1. orthorhombic SnBi3O7 (space group C2221, No. 20): r2SCAN (remark: has imaginary modes; may be too low, without LO-TO splitting) upper limit of the phonon spectrum 696 1/cm
2. orthorhombic Pt3CaO6 (space group Cmmm, No. 65), for T = 300 K: r2SCAN κL along a 43 W/m·K, LTC along the b-axis 36 W/m·K, κL,c 52 W/m·K
3. Ti3V2O9 (space group C2/c): r2SCAN+U per-axis rms displacement of Ti atoms from equilibrium at 298 K 0.067 angstrom, per-axis rms displacement of V atoms from equilibrium at 298 K 0.059 angstrom, per-axis rms displacement of O atoms from equilibrium at 298 K 0.070 angstrom
4. monoclinic lanthanum yttrium sulfide (LaYS3) (space group P21/m, No. 11): r2SCAN position of the strongest infrared absorption band 205 1/cm, intensity of the strongest IR band 273 km/mol, sum of IR intensities 2837 km/mol, maximum polar LO phonon wavenumber 349 1/cm